First-principles data

AgAuO2 (space group C2/m)
functional: r²SCAN+rVV10
net moment: 0.00 μB per atom

Pt/Ru(0001) under +1.5% strain at 400 °C and 100 Pa
functional: PBE
lowest exchange energy with the second layer: 0.74 eV
barrier of O + H: 0.68 eV
barrier of OH + H: 0.30 eV
log10 of the cleaning time in seconds: -5.50